Computed values

formula  case  theory  remark  core-level Ga 2p binding-energy shift (relative to its element's mean in the defect-free film) [eV]
InGaZnO4 (amorphous, low density, 5.53 g/cm³)  Ga atom (with a share of the trapped electrons; neighbours O at 1.88, 1.93 and 1.95 Å; nearest metal Zn at 2.55 Å; 1.63 Å from the defect) at an O vacancy (charge 0; the missing O was bonded to 1 In, 1 Ga and 2 Zn; nearest metals Ga at 1.6 Å, Zn at 1.8 Å, In at 2.2 Å, Zn at 2.6 Å and Ga at 3.5 Å)  HSE06 ΔSCF on r2SCAN geometries  not checked against measurements; a learned potential made the glass  -0.54